Calculated properties

At the HSE level, In on Si's site near the interface of SiO2 on Si(001) (3.6 Å into the Si from interface 1) (remark: one site in one model; shallow levels aren't counted) shows a thermodynamically stable charge state with the Fermi level at the Si valence band maximum of 0.00 e and a stable charge q with the Fermi energy at the bottom of the Si conduction band of -1 e.